Simulation summary

According to ωB97M-V/SMD//B3LYP-D4 with no outer waters, the aqueous conversion of [TiO(C2H4O2)(H2O)4]²⁺ (distorted octahedral, singlet, ligand bound by 1 carboxyl O, protonated at carboxyl O) to [Ti(C2H4O2)(OH)2(H2O)3]²⁺ (octahedral, singlet, ligand bound by 1 carboxyl O, protonated at carboxyl O) (balanced by liquid water; ligand, in any protonation state: acetate) (remark: not checked against measurements) has a standard Gibbs free energy change at 25 °C of 10.9 kJ/mol.

At the r2SCAN ΔSCF level, the N(O)–Ga(i) complex in beta-Ga2O3 (charge +2, on the Ga site with 4 O at 1.84 to 1.87 Å and the O site with 3 Ga at 1.84 to 1.94 Å, atom: O with 4 Ga at 1.89 to 2.07 Å, 2.0 Å from the defect) (remark: such values missed their lab check) shows an O 1s core-level shift relative to the same site in the perfect crystal of 1.24 eV, an O 1s BE shift referenced to the mean over O sites in the pristine host of 1.02 eV, an initial-state term of ΔE_B(O 1s) (defective minus perfect crystal, same site) of 1.40 eV and a final-state contribution to the O 1s core-level shift relative to the same site in the perfect crystal of -0.16 eV.

According to one-shot HSE06 on r2SCAN+rVV10 orbitals and geometries, an isolated slab with 5 metal-atom layers built from bulk P42/nmc HfO2 in the (101) orientation (reference cell for hkl: 3.6 × 3.6 × 5.2 Å, adsorbate loading per face: 3 NH3 per 45 Å²) (remark: not checked against measurements; it may have no barrier to the lower form; only metastable) has a γ_surf (mean of both faces, relative to the crystal and free NH3 at 0 K) of 0.3 J/m2, a relative energy ΔE taking the bulk m-phase (P21/c) and isolated NH3 at 0 K as zero of 250.1 meV per cation and a total-energy change on adsorption per NH3 added to the pristine slab (negative if stabilizing) of -0.803 eV.

At the r²SCAN level, an O atom (bonded to 2 In and 1 Ga; 3.47 Å from the defect) at an O vacancy holding one H (charge +1; as H on metal; the missing O was bonded to 3 In; nearest metals In at 2.1 Å, In at 2.2 Å, In at 2.4 Å, In at 3.1 Å and In at 3.2 Å) in amorphous multicomponent oxide with In, Ga and Zn cations in a mole ratio of 4:2:3 (remark: such values missed their lab check; a learned potential made the glass) shows a ¹⁷O quadrupole coupling constant (C_Q) of 4.95 MHz and an EFG asymmetry parameter η of 0.38.

At the PW6B95-D3(BJ)//ωB97X-D3(BJ) level, the vapor-phase ligand metathesis of Pt(CH2CHCH2)2 with Zn(C2H5)2 giving Pt(CH2CHCH2)(C2H5) and Zn(CH2CHCH2)(C2H5) (remark: not checked against measurements; the saddle lies below the separated products) shows a 298 K activation enthalpy for the singlet channel measured from the separated-reactant asymptote of 35.8 kJ/mol.

At the RPBE//rev-vdW-DF2 level, the dissociation of C2H6* into C2H5* and H* on the Si-terminated TiSi(210) surface (lattice parameters b < c < a) (remark: the reactant is unbound in this method, so this means little) shows an E_TS − E_IS, with the adsorbed reactant as initial state of 1.34 eV.

According to LAK on r2SCAN geometries, an O atom (bonded to 2 In, 1 Ga and 1 Zn at 1.87 to 2.33 Å) in amorphous multicomponent oxide with In, Ga and Zn cations in a mole ratio of 2:2:1 (quenched sample no. 4, free of defects) (remark: such values missed their lab check; a learned potential made the glass) has a ¹⁷O quadrupole coupling constant (C_Q) of -2.44 MHz.

According to HSE06+rVV10 on r2SCAN+rVV10 geometries, one Cu atom on a freestanding ML h-BN membrane with a double-vacancy (DV) defect (remark: the same calculation in r2SCAN+rVV10 missed its lab check) has a depth of the deepest binding site below the free-atom energy (positive if bound) of 6.26 eV and an energy at the most stable site relative to an adatom on the pristine sheet of -6.01 eV.

According to r2SCAN-D4/SMD//B3LYP-D4 with no outer waters, the aqueous conversion of [Bi(NH3)2(H2O)6]³⁺ (dodecahedral, singlet) to [Bi(NH3)2(H2O)5]³⁺ (pentagonal bipyramidal, singlet) (balanced with H2O(l)) (remark: not checked against measurements) has a standard Gibbs free energy change at 25 °C of 0.4 kJ/mol.

At the LAK + Landauer transport level, the metal-to-metal interface of fcc Ir(111) with an interfacial C dose of 3.5 × 10¹⁴ at/cm² (written bottom/top, close-packed rows ∥, the two leads aligned with each other) (remark: the same calculation in r2SCAN missed its lab check on sharp joins of pure metals; an idealized interface) shows a resistance-area product of 0.169 fΩ m², a mean electron reflectivity of 23.9 % and a G/A (Landauer) of 1.416 ×10¹⁵ S/m².

At the rev-vdW-DF2//r2SCAN+rVV10 level, the etch step (*O)3Ti(OH) + HF(g) → (*O)3TiF + H2O(g) (HF replacing OH; Ti in place of the reacting Si atom) on low-cristobalite SiO2(101) carrying 4.9 single silanol (≡Si–OH) sites per nm² (1.63 nm² surface cell) (remark: r2SCAN+rVV10 missed its lab check on barriers; a higher saddle may lie on the way; the saddle covers only a later part of the step; the saddle covers only part of the step) shows an energy barrier for the back reaction from the adsorbed product complex of 0.20 eV.

At the scalar-relativistic MP2 level, the helium–tantalum neutral-atom pair in isolation (lowest potential curve found, separated-atom asymptote set to zero) (remark: not checked against measurements; lacks spin-orbit coupling, which matters here) shows an interatomic potential at 0.6 Å of 139.0 eV, an interatomic potential at 0.7 Å of 82.67 eV, an interatomic potential at 0.8 Å of 51.31 eV, an interatomic potential at 0.9 Å of 32.63 eV, an interatomic potential at 1 Å of 20.81 eV and an interatomic potential at 1.1 Å of 13.22 eV.